Calculated properties

Task: estimate the r²SCAN+D4 result for Sb2OSe2 (space group P4/nmm).
Answer: formation energy -0.57 eV per atom

Task: estimate the HSE06 result for Ag2Cd(CO3)2 (space group R-3).
Answer: formation energy -1.05 eV per atom

Task: estimate the r²SCAN+rVV10 result for As8Te3 (space group R-3m).
Answer: formation energy 0.04 eV per atom

Task: estimate the r2SCAN result for Ba3Mo2O9 (space group R-3c).
Answer: formation energy -2.79 eV per atom